DFT results

| Crystal | System | Functional | Remark | Barrier height referenced to the adsorbed state [eV] | TS energy vs. separated reactants [eV] | Activation energy of the reverse reaction starting from the adsorbed products [eV] | Energetic span δE, max(E_j − E_i) with state j after state i, desorption included [eV] |
|---|---|---|---|---|---|---|---|
| α-cristobalite SiO2(101) with 4.9 single silanols per nm² | reaction O-H* + RuCpEt(CO)2 → O-Ru(C5H5)(CO)2* + C2H6 (first ligand exchange), 1.63 nm² cell | HSE06-D3(BJ)//r2SCAN+rVV10 | r2SCAN+rVV10 missed its lab check on barriers | 1.36 | 0.59 | 1.53 | 1.36 |